According to r2SCAN+rVV10, the band of the O-H stretch of weakly hydrogen-bonded OH bonded to Si (the higher in wavenumber of 2 such; 2 modes per cell) at the reacting site before the step Mo(CO)6 → Mo(CO)5* + CO on (101) surface of α-cristobalite SiO$_{2}$ with 4.9 Q³ silanols/nm² (1.6 nm² surface cell) has an average length of the stretching bonds of 0.964 Å, an interatomic force constant along the bond axis, from the Cartesian Hessian of 48.9 eV/Å² and a hydrogen-to-oxygen distance in the hydrogen bond of 2.55 Å.